First-principles data

tetragonal AlIn$_{2}$GaTe$_{4}$ (space group I422) was studied in PET-OMat-S (machine-learned potential) (remark: doubtful: the cell and its end members may not have kept one structure), where its ΔH$_{mix}$ relative to In$_{3}$GaTe$_{4}$ (I422) and Al$_{3}$GaTe$_{4}$ (I422) equals 114.4 meV per atom.